Relaxed structures from a DFT study of Na on Al's site at the threading screw (c-type) dislocation in AlN (P63mc)

They can include metastable forms and reference structures, such as a clean host or a free molecule. Learned potentials proposed many of the starting structures, and made any amorphous part.

The defect in the dipole's cell (Al335N336Na), relaxed in r2SCAN:
672
Lattice="17.0646 -18.8737 2.4891 20.2065 18.8737 -2.4891 0 0 9.9566" pbc="T T T"
N 26.644 11.676 -1.422
N 17.37 11.681 -1.339
N 15.825 14.348 -1.346
N 20.455 11.692 -1.213
N 23.551 11.689 -1.241
N 18.901 14.409 -1.125
N 22.003 14.401 -1.065
Al 14.231 9.891 -1.021
Al 26.673 9.874 -0.875
Al 15.803 7.224 -0.817
Al 17.351 9.889 -0.768
Al 15.79 12.557 -0.843
N 20.445 17.107 -0.827
Al 25.117 7.188 -0.739
Al 20.454 9.887 -0.654
Al 23.562 9.884 -0.69
Al 25.118 12.573 -0.682
Al 18.902 7.192 -0.637
Al 22.012 7.186 -0.607
Al 18.896 12.588 -0.638
Al 22.006 12.582 -0.584
Al 17.329 15.283 -0.554
Al 17.349 4.505 -0.54
Al 23.57 4.488 -0.48
Al 20.455 4.497 -0.441
Al 20.448 15.278 -0.415
Al 18.9 1.81 -0.204
Al 22.002 1.804 -0.176
N 31.081 1.798 -0.06
N 4.916 4.505 -0.116
Al 17.313 -0.879 0.117
Al 20.424 -0.886 0.117
Al 1.794 0.883 0.062
Al 4.894 0.881 0.076
Al 35.941 0.885 0.08
N 7.982 4.614 0.095
Al 14.121 -0.922 0.211
Al 23.512 -0.892 0.179
Al 7.938 0.926 0.244
Al 32.74 0.923 0.154
N 9.333 2.074 0.17
N 32.831 4.511 0.165
Al 26.549 -0.932 0.38
N 9.601 7.208 0.407
Al 15.771 -3.578 0.506
Al 6.455 3.593 0.475
N 11.068 -4.501 0.601
Al 25.07 -3.604 0.573
Al 29.641 -1.406 0.613
N 11.16 4.504 0.592
N 11.158 9.897 0.554
N 29.763 -4.499 0.686
Al 11.062 1.495 0.673
N 29.709 4.53 0.661
Al 12.667 -3.529 0.829
Al 31.302 3.551 0.844
Al 7.982 6.347 0.809
N 12.711 7.206 0.766
Al 26.606 -6.339 0.918
Al 9.449 3.769 0.882
N 28.185 7.188 0.884
N 14.259 9.904 0.881
Al 28.076 -3.727 1.008
N 31.44 -1.913 0.985
N 12.872 1.961 1.046
N 26.632 9.874 1.025
N 7.976 -4.49 1.051
N 26.569 4.513 1.124
N 14.283 4.554 1.107
N 15.818 7.212 1.084
N 17.361 9.902 1.132
N 15.805 12.606 1.055
Al 11.132 -6.286 1.178
N 9.557 -1.742 1.217
Al 11.12 6.303 1.172
N 25.075 7.194 1.155
N 20.45 9.894 1.247
N 23.539 9.896 1.209
N 25.09 12.593 1.221
Al 9.574 -8.993 1.315
Al 29.737 -6.296 1.276
N 4.899 -4.481 1.337
Al 29.798 6.305 1.289
N 18.903 7.183 1.263
N 21.996 7.179 1.294
Al 12.675 8.999 1.324
N 18.904 12.609 1.262
N 21.996 12.602 1.316
N 17.353 15.32 1.341
N 28.041 1.847 1.418
N 17.348 4.474 1.36
N 23.543 4.464 1.422
Al 8.016 -6.305 1.547
Al 9.562 -3.623 1.508
N 6.427 -1.778 1.519
N 20.444 4.47 1.461
Al 28.223 8.98 1.468
Al 14.223 11.694 1.47
N 20.449 15.304 1.484
Al 31.308 -3.625 1.566
N 34.384 -1.739 1.579
N 15.768 1.749 1.596
Al 12.705 3.68 1.566
Al 28.194 3.744 1.642
Al 14.238 6.345 1.583
Al 15.788 9.009 1.624
N 3.347 -1.773 1.651
N 25.059 1.745 1.667
N 18.878 1.768 1.697
N 21.979 1.764 1.725
Al 26.65 6.307 1.667
Al 25.102 8.984 1.723
Al 26.652 11.648 1.663
Al 17.338 11.692 1.738
Al 15.775 14.389 1.706
Al 17.336 6.297 1.824
Al 18.894 8.99 1.803
Al 22.001 8.986 1.839
Al 23.552 11.682 1.838
Al 6.466 -3.614 1.908
Al 15.774 3.607 1.929
Al 20.447 6.291 1.929
Al 23.557 6.289 1.881
Al 20.445 11.687 1.863
N 17.304 -0.93 2.012
N 20.425 -0.926 2.018
N 1.801 0.923 1.964
N 4.901 0.927 1.982
N 35.964 0.935 1.976
Al 25.114 3.596 2.016
Al 18.883 14.387 1.952
Al 21.998 14.378 2.012
Al 3.355 -3.603 2.061
N 14.097 -0.975 2.132
N 23.526 -0.938 2.083
Al 29.345 0.817 2.104
N 7.944 0.937 2.108
N 32.802 1.009 2.067
Al 18.885 3.601 2.099
Al 21.996 3.597 2.128
N 26.577 -0.964 2.233
Al 7.882 -0.891 2.216
Al 32.763 -0.905 2.158
Al 10.674 -0.729 2.196
Al 14.135 0.947 2.2
Al 20.44 17.069 2.245
N 18.869 -14.378 2.313
N 18.874 -3.611 2.281
N 21.986 -3.618 2.314
Al 4.891 -0.914 2.322
Al 35.95 -0.903 2.325
N 15.745 -14.374 2.391
N 15.756 -3.615 2.401
Al 1.795 -0.91 2.351
N 29.53 -0.92 2.362
Al 17.315 0.91 2.357
Al 20.425 0.908 2.406
Al 23.514 0.903 2.434
N 10.969 0.988 2.428
N 6.476 3.619 2.381
N 17.321 -11.687 2.501
N 20.431 -11.682 2.48
N 18.88 -8.99 2.522
N 17.324 -6.297 2.501
N 20.433 -6.298 2.457
N 25.095 -3.631 2.472
Al 26.497 0.855 2.485
N 23.528 -11.647 2.607
N 15.775 -8.997 2.628
N 21.985 -8.982 2.562
N 23.547 -6.308 2.562
N 14.21 -11.67 2.673
N 25.106 -8.991 2.749
N 14.214 -6.334 2.694
N 12.64 -3.68 2.734
Al 15.743 -1.766 2.743
Al 18.869 -1.782 2.692
Al 21.973 -1.79 2.729
Al 3.354 1.779 2.657
Al 34.432 1.78 2.723
N 9.556 3.693 2.741
N 31.361 3.761 2.715
N 8.029 6.324 2.709
Al 17.316 -15.296 2.846
Al 20.421 -15.298 2.84
N 26.657 -6.305 2.819
Al 6.435 1.782 2.766
N 12.651 -8.983 2.879
Al 20.428 -4.482 2.939
N 28.184 -3.617 2.894
Al 25.061 -1.801 2.879
Al 14.209 -15.293 3
Al 18.88 -12.6 3.02
N 11.085 -11.666 2.975
Al 17.33 -4.478 2.981
Al 23.528 -4.493 3.037
Al 9.494 1.845 3.042
Al 4.912 4.483 2.959
Al 15.779 -12.595 3.113
Al 21.974 -12.589 3.076
Al 17.339 -9.899 3.14
Al 20.43 -9.891 3.11
Al 18.884 -7.186 3.08
Al 21.977 -7.183 3.116
N 11.085 -6.301 3.079
N 11.163 6.277 3.073
Al 23.519 -9.871 3.232
N 9.535 -8.989 3.213
Al 15.796 -7.201 3.196
N 29.778 -6.265 3.176
Al 14.246 -4.534 3.183
Al 28.174 -1.755 3.171
Al 31.526 2.015 3.21
Al 7.98 4.519 3.226
Al 32.935 4.581 3.212
N 29.808 6.38 3.177
N 12.712 8.975 3.224
Al 14.238 -9.884 3.316
Al 25.077 -7.193 3.3
Al 26.606 -4.498 3.33
Al 12.728 -1.957 3.322
Al 12.678 -12.575 3.352
N 7.955 -6.332 3.448
N 9.422 -3.727 3.377
N 28.155 4.068 3.381
N 28.197 8.994 3.366
N 14.266 11.678 3.368
Al 26.637 -9.876 3.484
Al 12.684 -7.195 3.476
N 31.316 -3.505 3.479
N 12.675 3.523 3.464
N 14.253 6.274 3.478
Al 9.569 7.191 3.478
N 15.81 8.98 3.522
Al 11.132 -9.886 3.615
Al 28.19 -7.181 3.599
N 29.85 1.437 3.604
N 26.581 6.383 3.561
N 25.071 9.006 3.624
Al 11.127 9.888 3.634
N 17.365 11.684 3.635
N 26.634 11.668 3.564
N 15.831 14.387 3.593
Al 11.101 -4.512 3.666
Al 11.077 4.495 3.69
Al 29.826 4.569 3.71
N 17.351 6.27 3.723
N 18.905 8.977 3.702
N 21.996 8.981 3.741
N 23.543 11.701 3.739
Al 9.568 -7.209 3.834
Al 29.719 -4.475 3.759
N 6.426 -3.58 3.817
N 10.963 -1.379 3.797
N 15.792 3.564 3.82
N 20.446 6.272 3.829
N 23.536 6.27 3.784
N 20.452 11.693 3.765
N 25.119 3.559 3.925
Al 12.666 7.191 3.856
Al 28.236 7.193 3.936
N 18.903 14.405 3.854
N 22.003 14.406 3.914
N 3.337 -3.575 3.961
N 18.893 3.574 3.997
N 21.995 3.571 4.027
Al 14.229 9.886 3.96
N 7.902 -0.872 4.064
N 32.81 -0.828 4.088
N 14.13 0.867 4.115
Al 26.664 9.871 4.106
Al 15.79 12.578 4.122
N 20.451 17.11 4.149
Al 7.965 -4.598 4.167
Al 9.286 -2.058 4.202
N 4.879 -0.88 4.222
N 35.959 -0.871 4.222
N 17.311 0.878 4.25
Al 14.202 4.489 4.16
Al 26.668 4.622 4.232
Al 15.78 7.193 4.161
Al 17.341 9.886 4.208
Al 31.243 -1.796 4.311
N 1.792 -0.88 4.251
N 26.442 0.688 4.327
N 20.422 0.879 4.305
N 23.492 0.869 4.333
Al 12.469 1.769 4.277
Na 27.899 2.189 4.282
Al 18.889 7.188 4.339
Al 25.081 7.231 4.25
Al 20.447 9.887 4.324
Al 23.548 9.9 4.291
Al 18.894 12.585 4.341
Al 25.116 12.579 4.298
Al 4.898 -4.506 4.415
Al 17.32 4.495 4.435
Al 21.998 7.188 4.371
Al 22.002 12.588 4.396
Al 17.338 15.28 4.425
Al 20.444 4.497 4.536
Al 23.571 4.487 4.487
N 15.81 -1.821 4.639
N 18.898 -1.81 4.591
N 22.01 -1.82 4.629
Al 34.37 -1.791 4.606
N 3.385 1.807 4.558
Al 15.711 1.804 4.615
N 34.497 1.831 4.624
Al 20.45 15.28 4.563
N 17.324 -15.259 4.746
N 20.432 -15.264 4.741
Al 3.343 -1.81 4.736
Al 6.429 -1.812 4.655
N 6.52 1.805 4.668
N 20.446 -4.502 4.839
N 25.141 -1.876 4.78
Al 18.862 1.808 4.767
Al 21.968 1.808 4.811
Al 25.068 1.76 4.79
N 14.221 -15.241 4.895
N 18.887 -12.578 4.921
N 17.338 -4.503 4.88
N 23.563 -4.52 4.941
N 9.704 1.852 4.9
N 4.944 4.496 4.862
N 15.78 -12.565 5.013
N 21.993 -12.572 4.978
N 17.34 -9.891 5.039
N 20.442 -9.886 5.011
N 18.89 -7.194 4.981
N 21.998 -7.194 5.017
Al 1.826 0.882 5.045
Al 17.32 -17.091 5.145
N 23.55 -9.876 5.131
N 15.798 -7.217 5.094
N 14.272 -4.605 5.078
Al 17.352 -0.881 5.084
Al 20.448 -0.885 5.095
Al 4.937 0.877 5.067
Al 36.017 0.882 5.066
N 31.733 2.186 5.064
N 8.062 4.511 5.117
N 32.95 4.668 5.113
N 12.69 -12.496 5.239
N 14.228 -9.856 5.213
N 25.118 -7.199 5.198
N 26.699 -4.505 5.221
N 12.913 -2.069 5.156
N 28.472 -1.739 5.167
Al 14.308 -0.925 5.237
Al 23.566 -0.897 5.152
Al 8.131 0.919 5.174
Al 33 0.939 5.218
Al 26.704 -0.91 5.295
Al 30.066 1.523 5.306
Al 18.882 -14.396 5.391
N 26.673 -9.889 5.383
N 12.659 -7.187 5.377
Al 18.894 -3.578 5.36
Al 21.995 -3.587 5.391
N 9.615 7.192 5.376
Al 15.792 -14.386 5.473
N 11.114 -9.851 5.514
N 28.238 -7.2 5.497
Al 20.439 -6.28 5.535
Al 15.798 -3.591 5.468
Al 6.481 3.576 5.47
N 11.159 9.879 5.532
Al 17.346 -11.693 5.58
Al 20.433 -11.691 5.558
Al 18.892 -8.986 5.6
Al 21.981 -8.982 5.644
Al 17.349 -6.282 5.575
Al 23.537 -6.292 5.644
N 11.089 -4.496 5.566
Al 25.092 -3.609 5.575
N 11.183 4.498 5.584
N 29.783 4.466 5.643
Al 14.264 -11.651 5.747
Al 23.519 -11.673 5.695
Al 15.811 -8.991 5.709
N 9.54 -7.194 5.735
N 29.818 -4.506 5.65
Al 11.181 -1.5 5.652
Al 25.087 -8.988 5.827
Al 14.277 -6.338 5.787
Al 9.584 3.523 5.804
Al 8.023 6.289 5.78
N 12.709 7.19 5.753
N 28.205 7.182 5.843
Al 26.646 -6.293 5.89
Al 12.801 -3.767 5.864
Al 28.224 -3.555 5.912
Al 31.509 3.793 5.905
N 14.263 9.883 5.859
Al 12.697 -8.973 5.958
N 9.371 -1.96 6.015
N 14.273 4.486 6.043
N 26.649 9.886 6.007
N 15.835 12.561 6.022
Al 11.174 -11.635 6.073
Al 11.132 -6.297 6.142
N 7.963 -4.551 6.071
N 15.814 7.189 6.057
N 17.368 9.882 6.107
N 31.325 -1.757 6.205
N 12.689 1.738 6.211
N 26.704 4.436 6.161
Al 11.118 6.281 6.162
Al 29.8 6.284 6.229
N 18.908 7.177 6.241
N 25.102 7.175 6.15
N 20.458 9.89 6.226
N 23.551 9.892 6.192
N 18.914 12.599 6.242
N 25.104 12.601 6.197
Al 9.581 -8.989 6.289
Al 29.741 -6.288 6.264
N 4.897 -4.471 6.316
N 17.352 4.476 6.338
N 22.007 7.175 6.274
Al 12.678 8.985 6.302
N 22.007 12.6 6.296
N 17.369 15.305 6.332
N 20.459 4.469 6.439
N 23.575 4.455 6.392
Al 28.235 8.977 6.437
Al 14.237 11.673 6.439
Al 8.01 -6.342 6.549
Al 9.541 -3.68 6.535
Al 31.307 -3.632 6.541
N 34.417 -1.756 6.51
N 28.4 1.657 6.457
N 15.821 1.777 6.519
Al 12.686 3.619 6.498
Al 14.234 6.3 6.537
N 20.464 15.303 6.462
N 3.359 -1.766 6.638
N 6.473 -1.748 6.552
Al 26.693 6.284 6.628
Al 15.79 8.99 6.597
Al 26.677 11.675 6.638
N 25.152 1.73 6.691
N 18.901 1.771 6.669
N 22.01 1.765 6.713
Al 28.298 3.587 6.658
Al 25.12 8.983 6.702
Al 17.355 11.666 6.716
Al 15.821 14.316 6.708
Al 29.787 -0.906 6.75
Al 17.341 6.296 6.802
Al 18.901 8.982 6.781
Al 22.01 8.983 6.818
Al 20.455 11.683 6.842
Al 23.567 11.684 6.815
Al 6.471 -3.606 6.888
N 1.811 0.925 6.945
Al 15.783 3.611 6.906
Al 20.454 6.289 6.907
Al 23.569 6.28 6.858
Al 18.902 14.379 6.931
N 17.345 -17.06 7.047
Al 3.358 -3.599 7.044
N 17.349 -0.928 6.99
N 20.453 -0.924 6.995
N 4.941 0.93 6.962
N 35.956 0.933 6.972
N 29.747 0.982 7.006
Al 25.141 3.579 6.988
Al 22.013 14.378 6.99
N 14.302 -0.94 7.103
N 23.573 -0.939 7.051
N 32.833 0.944 7.094
N 8.151 0.976 7.094
Al 18.897 3.602 7.072
Al 22.016 3.598 7.107
N 26.749 -1.031 7.217
Al 8.106 -0.947 7.162
Al 32.907 -0.889 7.177
Al 11.582 0.712 7.188
Al 14.369 0.887 7.214
Al 20.461 17.069 7.229
N 18.891 -14.375 7.292
N 18.891 -3.61 7.261
N 22.001 -3.618 7.291
Al 1.805 -0.909 7.332
Al 4.925 -0.911 7.306
Al 35.963 -0.908 7.313
Al 26.728 0.849 7.326
Al 17.357 0.913 7.332
N 15.786 -14.356 7.372
N 20.442 -6.3 7.436
N 15.779 -3.617 7.374
N 11.27 -1.004 7.417
Al 20.451 0.91 7.383
Al 23.567 0.901 7.402
N 6.495 3.615 7.365
N 17.338 -11.679 7.48
N 20.445 -11.685 7.46
N 18.889 -8.989 7.501
N 21.995 -8.992 7.543
N 17.336 -6.297 7.476
N 23.551 -6.313 7.543
N 25.111 -3.644 7.469
N 23.553 -11.681 7.591
N 14.248 -11.62 7.649
N 15.789 -8.98 7.609
Al 3.371 1.779 7.632
N 25.108 -9.007 7.724
N 14.231 -6.319 7.688
N 12.696 -3.695 7.724
Al 18.897 -1.781 7.673
Al 21.999 -1.787 7.7
Al 6.504 1.765 7.702
Al 34.395 1.78 7.743
N 9.612 3.678 7.709
N 8.041 6.334 7.672
Al 17.341 -15.293 7.828
Al 20.441 -15.298 7.819
N 26.66 -6.345 7.781
N 28.223 -3.706 7.799
Al 15.815 -1.783 7.764
Al 25.103 -1.802 7.817
N 31.31 3.649 7.774
N 12.658 -8.97 7.86
Al 20.439 -4.483 7.917
Al 4.919 4.475 7.941
Al 14.248 -15.268 7.956
Al 18.891 -12.598 8.001
N 11.112 -11.65 7.98
N 11.09 -6.276 8.044
Al 17.344 -4.482 7.957
Al 23.532 -4.497 8.022
Al 12.754 -1.851 8.032
Al 31.216 1.796 8.009
Al 15.795 -12.58 8.09
Al 21.987 -12.6 8.058
Al 17.346 -9.893 8.12
Al 20.436 -9.895 8.09
Al 18.891 -7.187 8.059
Al 21.981 -7.19 8.095
N 11.166 6.299 8.064
N 29.742 6.274 8.132
Al 23.529 -9.894 8.208
N 9.542 -8.972 8.192
Al 15.808 -7.192 8.185
N 29.78 -6.305 8.165
Al 14.274 -4.518 8.211
Al 8.006 4.533 8.155
Al 32.903 4.5 8.243
N 12.714 8.986 8.202
Al 14.253 -9.856 8.3
Al 25.077 -7.211 8.273
Al 26.622 -4.55 8.269
Al 9.523 1.955 8.294
N 28.199 8.97 8.341
N 14.264 11.678 8.34
Al 12.736 -12.501 8.351
N 7.996 -6.276 8.444
N 31.404 -3.702 8.409
N 9.573 -3.527 8.433
Al 28.093 -1.974 8.367
N 12.827 3.724 8.367
N 14.293 6.33 8.438
Al 26.638 -9.895 8.46
Al 12.688 -7.183 8.45
N 26.648 6.268 8.523
Al 9.569 7.195 8.461
N 15.821 8.997 8.498
Al 11.134 -9.871 8.599
Al 28.187 -7.203 8.582
N 29.827 -1.234 8.605
N 28.193 3.52 8.556
Al 11.148 4.511 8.65
N 25.096 8.976 8.599
Al 11.124 9.884 8.612
Al 11.172 -4.496 8.664
Al 29.749 -4.517 8.737
N 17.365 6.28 8.705
N 18.913 8.978 8.682
N 22.004 8.977 8.718
Al 9.585 -7.191 8.824
N 6.457 -3.565 8.779
N 11.287 1.372 8.781
N 15.822 3.578 8.816
Al 29.807 4.509 8.755
N 20.458 6.271 8.807
N 23.551 6.26 8.757
Al 12.682 7.206 8.822
N 3.357 -3.574 8.942
N 25.094 3.544 8.879
Al 28.234 7.182 8.94
N 32.947 -0.859 9.031
N 18.911 3.574 8.972
N 22.005 3.569 9.005
Al 8.045 -4.491 9.125
Al 31.49 -1.972 9.107
N 8.114 -0.867 9.076
N 14.347 0.869 9.06
Al 9.775 -1.77 9.235
N 1.812 -0.881 9.23
N 4.932 -0.878 9.199
N 35.982 -0.878 9.211
N 26.684 0.823 9.218
N 17.368 0.878 9.231
Al 12.962 2.055 9.191
Al 26.651 4.515 9.224
Al 14.283 4.595 9.16
N 20.451 0.877 9.281
N 23.551 0.863 9.295
Al 4.928 -4.496 9.39
N 3.349 1.809 9.531
Al 28.111 1.914 9.549
Al 6.532 -1.805 9.572
N 18.868 -1.809 9.573
N 21.978 -1.818 9.6
Al 34.415 -1.8 9.634
N 6.439 1.823 9.597
N 34.351 1.815 9.636
N 17.321 -15.262 9.727
N 20.439 -15.264 9.718
Al 3.376 -1.807 9.706
N 15.732 -1.807 9.666
N 25.057 -1.835 9.709
Al 15.817 1.811 9.657
Al 25.116 1.79 9.718
N 20.429 -4.501 9.817
N 14.198 -15.257 9.86
N 18.882 -12.579 9.9
N 17.31 -4.497 9.859
N 23.538 -4.518 9.919
N 12.552 -1.855 9.889
N 15.767 -12.572 9.991
N 21.994 -12.579 9.958
N 17.326 -9.887 10.02
N 20.435 -9.887 9.99
N 18.877 -7.192 9.96
N 21.986 -7.196 9.994
Al 17.316 -17.092 10.129
N 23.541 -9.884 10.106
N 15.768 -7.195 10.082
N 14.192 -4.512 10.101
N 12.665 -12.559 10.249
N 14.212 -9.872 10.198
N 25.091 -7.228 10.172
N 26.617 -4.603 10.168
N 27.953 -2.068 10.173
N 12.64 -7.191 10.348
Al 18.875 -3.578 10.339
Al 15.772 -14.395 10.444
Al 18.88 -14.398 10.369
N 26.668 -9.89 10.362
Al 21.976 -3.585 10.37
Al 20.431 -11.693 10.536
N 11.095 -9.883 10.495
N 28.221 -7.208 10.484
Al 20.429 -6.28 10.513
Al 17.335 -11.694 10.558
Al 18.883 -8.986 10.579
Al 21.976 -8.983 10.619
Al 17.333 -6.278 10.558
Al 23.526 -6.294 10.619
Al 14.244 -11.675 10.737
Al 23.521 -11.677 10.664
Al 15.791 -8.985 10.689
N 9.542 -7.195 10.721
Al 25.074 -9.002 10.805
Al 14.231 -6.292 10.76
Al 12.681 -8.982 10.937
Al 11.129 -11.682 11.037
N 17.295 -17.064 12.027
